We ran DFT-PBEsol on Cu substituting for Ag (next to 3 Ga and 6 Sc) in ScAgGa (space group P31m) (1 in 9) and found that its substitution energy E_sub is -0.11 eV.
We ran optPBE-vdW on Ti2PdNiSi4 (space group Pm) and found that its N(E) within ~0.4 eV of EF is 0.439 states/eV per atom.
When a (010)-oriented AgHfInS₃ surface (space group Cmcm, #63) (7.5 Å thick) is calculated with DFT (r2SCAN), the E_vac − E_VBM is 4.82 eV.
We ran hybrid DFT (HSE06) on BrClRbTl (space group P4/mmm, #123) and found that its calculated largest Eg near the Fermi energy is 3.750 eV and its calculated ε(lowest unoccupied) − ε(highest occupied) is 3.750 eV.
We ran DFT (r2SCAN) on sulfur-site selenium (Se_S) in ordered HgS₀.₅Te₀.₅ (space group I-42d, #122) (1/8 substitution) and found that its lattice parameter along the a axis is 6.276 angstrom, its lattice parameter c is 12.47 angstrom, its average bond length at the dopant site (4 nearest neighbors) is 2.683 angstrom and its change in average atomic volume is 0.810 %.
We ran DFT-PBEsol on lutetium-site cadmium (Cd_Lu) in zircon lutetium orthovanadate (1/8 substitution) and found that its total magnetization of the cell is 0.947 μ_B and its maximum atom-resolved spin moment is 0.056 μ_B.
When a (110)-oriented Ag₄SbSe₄ surface (space group C2/m, #12) (7.4 Å thick) is calculated with hybrid DFT (HSE06) (remark: doubtful: the gap is so narrow that the bands may be crossed or inverted), the calculated direct band gap is 0.151 eV.
We ran PBEsol+SOC on the (100) surface of NdNi2Sb2 (space group P4/nmm) (4.4 Å film) and found that its vacuum work function is 4.19 eV.